DFT results

Cs₂LiTlCl₆ (Fm-3m) by PBEsol -> lowest optical-branch frequency at the BZ center (negative for an imaginary mode) 40.70 cm-1
CoAl₅ (P4/mmm) by EAM (force field) (remark: without LO-TO splitting) -> top zone-centre optical mode 297 cm-1